{"formula": "Sc4CoAg", "sg": "F-43m", "xc": "r2SCAN meta-GGA", "modulus of hydrostatic compression [GPa]": 78.9}
{"formula": "Zn₂K₂O₃", "sg": "No. 14", "xc": "r2SCAN meta-GGA", "energy above hull (E_hull) [meV atom⁻¹]": 1, "cohesion energy [eV atom⁻¹]": 3.43, "ρ [g/cm^3]": 4.12}
{"formula": "YKGeCl₆", "sg": "No. 163", "xc": "r²SCAN+rVV10", "Pugh's ratio B/G": 2.85, "longitudinal acoustic velocity [km/s]": 3.29, "speed of sound (transverse waves) [km/s]": 1.61, "mean sound speed [km/s]": 1.81, "Debye temperature (ΘD) [K]": 174, "lower limit of lattice thermal conductivity [W m⁻¹ K⁻¹]": 0.38}
{"formula": "AlAg₅La₆", "sg": "No. 65", "xc": "r2SCAN meta-GGA", "atomic volume [Å3/atom]": 27.8}
{"formula": "Ru₂VY", "sg": "No. 123", "xc": "r2SCAN meta-GGA", "NN V–Ru separation [Å]": 2.60, "NN Y–Ru separation [Å]": 2.97}
{"formula": "LuKCs₂Cl₆", "sg": "No. 225", "xc": "r²SCAN+rVV10", "electron effective mass m* [m₀]": 0.67}
{"formula": "V₅Ti₂Li₅O₁₂", "sg": "No. 1", "xc": "r²SCAN+U", "average QTAIM charge of Li [e]": 0.90, "average QTAIM charge of Ti [e]": 2.25, "average QTAIM charge of V [e]": 1.62, "average QTAIM charge of O [e]": -1.43}
{"formula": "RhWTaTi", "sg": "No. 99", "xc": "r2SCAN meta-GGA", "ωp [eV]": 3.43, "root-mean-square Fermi velocity [×10⁵ m/s]": 3.46, "ρλ [×10⁻¹⁶ Ω m²]": 16.8, "smallest principal plasma frequency [eV]": 2.30, "largest principal plasma frequency [eV]": 3.87, "ρλ product along the best axis [×10⁻¹⁶ Ω m²]": 13.2}
{"formula": "Zn₁₅Cu₂Sr₂", "sg": "No. 166", "xc": "r2SCAN meta-GGA", "shortest Zn–Zn distance [Å]": 2.56, "shortest Cu–Cu distance [Å]": 2.57, "NN Sr–Cu separation [Å]": 3.17}
{"formula": "Co₄MnTi₅", "sg": "No. 123", "xc": "r2SCAN meta-GGA", "density of states at the Fermi level [per eV per atom]": 0.49}
{"formula": "Al₄Au₃Ca₂Ge₂", "sg": "No. 65", "xc": "r2SCAN meta-GGA", "shortest Ge–Ge distance [Å]": 2.50, "NN Au–Ge separation [Å]": 2.52, "NN Au–Al separation [Å]": 2.57, "NN Ca–Ge separation [Å]": 3.21}
{"formula": "SnMgF₄", "sg": "No. 5", "xc": "r²SCAN with spin–orbit coupling", "band gap Eg including spin-orbit coupling (r2SCAN) [eV]": 3.81}
{"formula": "Cr₂HoSi₂", "sg": "No. 139", "xc": "r2SCAN meta-GGA", "small-sphere absorption in water over the 400–700 nm range [μm²/μm³]": 12, "small-sphere absorption in water over the 700–1350 nm range [μm²/μm³]": 5.0}
{"formula": "Ni₂MnMgC", "sg": "No. 123", "xc": "r2SCAN meta-GGA", "formation energy from the elements [eV atom⁻¹]": -0.10}
{"formula": "Zn₂SrBr₆", "sg": "No. 15", "xc": "r²SCAN+rVV10", "unsigned quadrupole coupling constant (QCC) of Zn [MHz]": 5.68, "Zn NQR frequency ν_NQR (highest line) [MHz]": 1.63}
{"formula": "TlBi3O4Br2", "sg": "Amm2", "xc": "r²SCAN shifted to the HSE06 gap with spin–orbit coupling", "theoretical absorption threshold measured from the band-gap energy [eV]": 0.57, "direct-transition absorption onset at α = 10 × 10⁴ cm⁻¹ [eV]": 3.46, "α_direct at λ = 589 nm [per μm]": 0.00, "ideal solar conversion efficiency of a 0.5 micron thick PV cell without phonon-assisted absorption [%]": 7.7}